compound  case  functional  remark  change in electron barrier height at the top interface relative to the stoichiometric interface [eV]
a shorted capacitor of polar (Pca21) Hf0.5Zr0.5O2 (111) between Rh(111) electrodes  6 cation planes thick, ordered alloy, fcc Rh strained to fit the film, abrupt single-domain model, polarization counted from cubic fluorite, with 1 O added for each outermost cation at its top interface, polarized away from the top interface  PBEsol on r2SCAN+rVV10 geometries  not checked against measurements  0.62